Simulation summary

With r2SCAN+rVV10, we obtain for the reaction [C6H4N3]* + Ru(tmm)(CO)3 → [C6H4N3]Ru(tmm)(CO)2* + CO (Ru(tmm)(CO)3 = tricarbonyl(trimethylenemethane)ruthenium) at a full inhibitor layer of benzotriazole (bound by benzotriazole + NH2* → C6H4N3* + NH3; 3.4 per nm²), less one molecule per cell, on non-crystalline Si3N4 with 4.3 surface NH2 and 4.3 surface NH per square nanometer (1.16 nm² cell) (remark: not checked against measurements; from a constrained structure, not a true saddle; its edge-sharing tetrahedra may be unusually reactive; one patch of a glass that a learned potential made; the slab has a lower form) a ΔE_TS (vs. separated reactants) of 1.26 eV and an activation energy from the adsorbed state of 2.00 eV.
Calculations on the reaction [C5H6O2]H* + Ru(dmpd)2 → [C5H6O2]Ru(dmpd)* + Hdmpd (Ru(dmpd)2 = bis(2,4-dimethylpentadienyl)ruthenium) at a full inhibitor layer of acetylacetone (enol) (bound by Hacac → C5H7O2* + ½ H2; 2.5 per nm²) on bare ruthenium(0001) (1.57 nm² cell) with rev-vdW-DF2//r2SCAN+rVV10 (remark: not checked against measurements) yield a ΔE_TS (vs. separated reactants) of 1.49 eV, an activation energy from the adsorbed state of 2.22 eV, a reaction energy from the separated reactants to the adsorbed products of 0.66 eV and a reaction energy from the separated reactants to the separated products of 0.57 eV.
With ωB97M-V//r2SCAN+rVV10, we obtain for the reaction [C2H3O2]* + Ru(dmbd)(CO)3 → [C2H3O2]Ru(dmbd)(CO)2* + CO (Ru(dmbd)(CO)3 = tricarbonyl(2,3-dimethylbutadiene)ruthenium) at a full inhibitor layer of acetic acid (bound by AcOH + OH* → C2H3O2* + H2O; 3.4 per nm²) on amorphous SiO2 with 4.1 OH per nm² (1.45 nm² cell) (remark: not checked against measurements; an unconfirmed saddle; one patch of a glass that a learned potential made; the slab has a lower form) a ΔE_TS (vs. separated reactants) of 0.85 eV and an activation energy from the adsorbed state of 1.69 eV.
Calculations on the reaction [C4H4N]* + MoCl5 → Cl* + [C4H4N]MoCl4 at a full inhibitor layer of pyrrole (bound by pyrrole + OH* → C4H4N* + H2O; 2.7 per nm²) on amorphous Al2O3 with 7.2 OH per nm² (1.11 nm² cell) with optB88-vdW//r2SCAN+rVV10 (remark: not checked against measurements; from a constrained structure, not a true saddle; one patch of a glass that a learned potential made; the slab has a lower form) yield a ΔE_TS (vs. separated reactants) of 0.21 eV and an activation energy from the adsorbed state of 1.75 eV.
Calculations on the reaction MoF6 → MoF5* + F* at a full inhibitor layer of pyridine (bound by pyridine → C5H4N* + ½ H2; 4.7 per nm²), less one molecule per cell, on bare W(110) (1.48 nm² cell) with r2SCAN+rVV10 (remark: not checked against measurements; from a constrained structure, not a true saddle; the inhibitors move aside, over an unknown barrier; the top may be a constrained point on the way into the layer) yield a ΔE_TS (vs. separated reactants) of -2.36 eV and a transition-state destabilization by the inhibitor (positive if raised), inhibited minus uninhibited surface at their respective best sites of 0.88 eV.